AgAl₂Zr (No. 123), on the lattice of ZrCuAl2; DFT (r2SCAN); mean distance to the nearest neighbour 2.831 Å; mean distance from the Ag site to its 12 nearest neighbours 2.841 Å
HfS₆SnZr (No. 8), +2% biaxial strain in the (001) plane, other dimensions held; r2SCAN+D3(BJ); mean distance to the nearest neighbour 2.544 Å; shortest distance from Zr to its first shell of neighbours 2.538 Å; longest distance from Zr to its first shell of neighbours 2.678 Å
BiLu₂O₆Sc (No. 146); DFT (r2SCAN); mean distance to the nearest neighbour 2.159 Å; lattice constant a 5.658 Å; mean distance from the Sc site to its 3 nearest neighbours 2.110 Å
Hg₇S₃SeTe₃ (No. 160), on the lattice of Cd7S3SeTe3; DFT (r2SCAN); mean distance to the nearest neighbour 2.646 Å; mean distance from the Hg site to its 4 nearest neighbours 2.693 Å
In3Al2NAs4 (Imm2), on the lattice of In3Al2NP4; DFT (r2SCAN); mean distance to the nearest neighbour 2.247 Å; mean distance from the As site to its 4 nearest neighbours 2.492 Å
Cd₂O₃Sr (No. 71), on the lattice of SrZn2O3; DFT (r2SCAN); mean distance to the nearest neighbour 2.136 Å; mean distance from the Cd site to its 5 nearest neighbours 2.138 Å
GaSe₂Y (No. 6), on the lattice of LaGaSe2; DFT-PBEsol; mean distance to the nearest neighbour 2.684 Å; mean distance from the Y site to its 9 nearest neighbours 3.077 Å
Cu2InGaS4 (I-4), +5.4% shear strain between [001] and [110]; hybrid DFT (HSE06); mean distance to the nearest neighbour 2.325 Å; shortest distance from Cu to its first shell of neighbours 2.319 Å; longest distance from Cu to its first shell of neighbours 2.354 Å
AlB2-type MnB2 (P6/mmm), +3.38% shear strain between [0001] and [11-20]; DFT (r2SCAN); mean distance to the nearest neighbour 1.912 Å; shortest distance from Mn to its first shell of neighbours 2.267 Å; longest distance from Mn to its first shell of neighbours 2.334 Å
AlGaTi (No. 187), on the lattice of ScGaAl; DFT (r2SCAN); mean distance to the nearest neighbour 2.673 Å; mean distance from the Ti site to its 14 nearest neighbours 3.024 Å
AsMg₂PSr (No. 156), on the lattice of CaMg2PAs; DFT (r2SCAN); mean distance to the nearest neighbour 2.675 Å; mean distance from the Sr site to its 6 nearest neighbours 3.080 Å
ordered In₀.₂Ga₀.₆Al₀.₂N (No. 160), +1.6% biaxial strain in the (0001) plane, other dimensions held; hybrid DFT (HSE06); mean distance to the nearest neighbour 1.955 Å; shortest distance from Ga to its first shell of neighbours 1.930 Å; longest distance from Ga to its first shell of neighbours 1.997 Å